Calculated properties

| Formula | Space group | Case | Method | Remark | Result |
|---|---|---|---|---|---|
| (10-10)-oriented Cu2Ti surface | #191 | 7.3 Å film | optB86b-vdW | - | N(E) within ~0.2 eV of EF 1.055 states/eV per atom |
| HfNi2Si3Ti2 | #6 | neutral nickel-on-titanium antisite defect (9-fold site), 32-atom cell | r2SCAN+rVV10 | - | N(E) within ~0.4 eV of EF 0.729 states/eV per atom |
| (010)-oriented Cs2SbTl surface | #11 | 7.1 Å film | rSCAN | - | E_vac − E_VBM 2.36 eV |
| NTi3Zr | #221 | neutral missing nitrogen atom, 35-atom cell, from the pure elements | PET-OMat-S (machine-learned potential) | - | E_f 3.86 eV |
| CaO12Pd3Ti4 | #204 | substitutional tantalum on the titanium site, 1 in 8 | r²SCAN | - | lattice parameter a 7.536 angstrom; doped-site bond distance d_avg, averaged over the 6 nearest neighbours 1.992 angstrom; relative change in volume per atom 1.252 % |
| MoS3SeV | #1 | substitutional tantalum on the molybdenum site (next to 4 S and 2 Se), 1 in 4 | LDA | doubtful: it includes the strain energy of another functional's geometry | substitution energy E_sub -0.13 eV |
| (010)-oriented double perovskite La2LiO6Re surface | - | 8.5 Å film | HSE06 | doubtful: differences from other cells or methods may come from unequal k-meshes, smearings or other settings | highest spin moment of any atom 1.078 Bohr magnetons |
| (100)-oriented AlInSe2 surface | #2 | 14.8 Å film | HISS | doubtful: it includes the strain energy of another functional's geometry | E_surf 0.48 J m-2 |